At the DFT-PBE level, the (110) facet of MoSi2-type Ti2Zn (I4/mmm, tetragonal) (4.3 Å thick film) shows a mean distance to the nearest neighbour of 2.663 Å, a distance between the film's outermost nuclei of 2.424 Å and a shortest distance between two atoms of 2.625 Å.

At the DFT-PBEsol level, the (0001) facet of D019 Ni3Sn (8.4 Å thick film) shows a mean distance to the nearest neighbour of 2.510 Å, a distance between the film's outermost nuclei of 6.633 Å and a shortest distance between two atoms of 2.479 Å.

At the DFT-PBEsol level, the (0001) facet of trigonal SnO2 (tin oxide) (P3121, trigonal) (10.4 Å thick film) shows a mean distance to the nearest neighbour of 1.939 Å, a distance between the film's outermost nuclei of 8.163 Å and a shortest distance between two atoms of 1.916 Å.

According to DFT-PBE, the (001) facet of monoclinic PtPdSi2 (platinum palladium silicide) (P21/m, monoclinic) (18.2 Å thick film) has a mean distance to the nearest neighbour of 2.442 Å, a distance between the film's outermost nuclei of 17.09 Å and a shortest distance between two atoms of 2.405 Å.

According to DFT-PBE, the (010) facet of orthorhombic Mg2ZnO3 (magnesium zinc oxide) (Immm, orthorhombic) (6.4 Å thick film) has a mean distance to the nearest neighbour of 2.119 Å, a distance between the film's outermost nuclei of 4.340 Å and a shortest distance between two atoms of 2.089 Å.

At the DFT-PBE level, the (11-20) surface of AgBiAsI (P3m1) (8.5 Å film) shows a mean distance to the nearest neighbour of 2.745 Å, a distance between the film's outermost nuclei of 7.812 Å and a shortest distance between two atoms of 2.578 Å.

At the PBE+D3(BJ) level, a sheet of Janus PtSSe (P3m1) (5 layers) shows a mean distance to the nearest neighbour of 2.451 Å, a height between the outermost atoms of 21.55 Å and a mean spacing of the layers of 4.754 Å.

According to DFT-PBE, the (010) surface of Pb3Sn2S5 (C2/m) (6.3 Å film) has a mean distance to the nearest neighbour of 2.691 Å, a distance between the film's outermost nuclei of 4.826 Å and a shortest distance between two atoms of 2.593 Å.

At the DFT-PBEsol level, the (110) facet of MgO (magnesium oxide) (6.0 Å thick film) shows a mean distance to the nearest neighbour of 2.000 Å, a distance between the film's outermost nuclei of 4.383 Å and a shortest distance between two atoms of 1.993 Å.

At the DFT-PBEsol level, the (11-20) facet of CuPt-ordered InAs0.5Sb0.5 (R3m, rhombohedral) (6.7 Å thick film) shows a mean distance to the nearest neighbour of 2.682 Å, a distance between the film's outermost nuclei of 5.196 Å and a shortest distance between two atoms of 2.615 Å.

According to DFT-PBEsol, the (001) facet of rutile IrO2 (7.9 Å thick film) has a mean distance to the nearest neighbour of 1.925 Å, a distance between the film's outermost nuclei of 6.344 Å and a shortest distance between two atoms of 1.891 Å.

At the DFT-PBEsol level, the (110) facet of B2 PtAl (Pm-3m, cubic) (4.3 Å thick film) shows a mean distance to the nearest neighbour of 2.601 Å, a distance between the film's outermost nuclei of 2.158 Å and a shortest distance between two atoms of 2.601 Å.

According to DFT-PBE, the (110) facet of tetragonal BeZnO2 (beryllium zinc oxide) (I-42d, tetragonal) (4.6 Å thick film) has a mean distance to the nearest neighbour of 1.652 Å, a distance between the film's outermost nuclei of 3.366 Å and a shortest distance between two atoms of 1.540 Å.

At the DFT-PBE level, the (11-20) surface of Ga2SbBi (R3m) (11.2 Å film) shows a mean distance to the nearest neighbour of 2.708 Å, a distance between the film's outermost nuclei of 9.645 Å and a shortest distance between two atoms of 2.675 Å.

According to DFT-PBE, the (010) facet of monoclinic Ti2CuAl3 intermetallic (Cm, monoclinic) (5.8 Å thick film) has a mean distance to the nearest neighbour of 2.604 Å, a distance between the film's outermost nuclei of 4.223 Å and a shortest distance between two atoms of 2.525 Å.

At the DFT-PBE level, the (100) facet of orthorhombic W2MoSi6 (tungsten molybdenum silicide) (Fmmm, orthorhombic) (9.1 Å thick film) shows a mean distance to the nearest neighbour of 2.535 Å, a distance between the film's outermost nuclei of 6.921 Å and a shortest distance between two atoms of 2.511 Å.

At the DFT-PBEsol level, the (100) surface of InAl2P2As (Imm2) (8.0 Å film) shows a mean distance to the nearest neighbour of 2.389 Å, a distance between the film's outermost nuclei of 6.727 Å and a shortest distance between two atoms of 2.325 Å.

At the DFT-PBEsol level, the (100) facet of orthorhombic NbW intermetallic (Cmmm, orthorhombic) (9.6 Å thick film) shows a mean distance to the nearest neighbour of 2.693 Å, a distance between the film's outermost nuclei of 7.962 Å and a shortest distance between two atoms of 2.625 Å.

According to DFT-PBEsol, the (110) surface of Sc3InAlN5 (I4mm) (6.7 Å film) has a mean distance to the nearest neighbour of 2.112 Å, a distance between the film's outermost nuclei of 4.671 Å and a shortest distance between two atoms of 1.930 Å.

At the DFT-r2SCAN level, the (010) facet of orthorhombic Cd2ZnSeTe2 (Imm2, orthorhombic) (4.4 Å thick film) shows a mean distance to the nearest neighbour of 2.607 Å, a distance between the film's outermost nuclei of 3.571 Å and a shortest distance between two atoms of 2.497 Å.

According to DFT-PBEsol, the (100) facet of tetragonal CaPd2As2 (calcium palladium arsenide) (I4/mmm, tetragonal) (6.4 Å thick film) has a mean distance to the nearest neighbour of 2.572 Å, a distance between the film's outermost nuclei of 4.723 Å and a shortest distance between two atoms of 2.431 Å.

At the PBE+D3(BJ) level, a two-dimensional (2D) nanosheet of rhombohedral CuAl2S4 (copper aluminum sulfide) (R3m, rhombohedral) (2 monolayers) shows a mean distance to the nearest neighbour of 2.258 Å, a height between the outermost atoms of 20.99 Å and a mean spacing of the layers of 11.89 Å.

According to DFT (LDA), the (11-20) facet of trigonal Hg3S2Te (P3m1, trigonal) (4.3 Å thick film) has a mean distance to the nearest neighbour of 2.493 Å, a distance between the film's outermost nuclei of 3.086 Å and a shortest distance between two atoms of 2.438 Å.

At the DFT-PBEsol level, the (11-20) facet of rhombohedral Ca2NI (R-3m, rhombohedral) (5.6 Å thick film) shows a mean distance to the nearest neighbour of 2.525 Å, a distance between the film's outermost nuclei of 4.782 Å and a shortest distance between two atoms of 2.182 Å.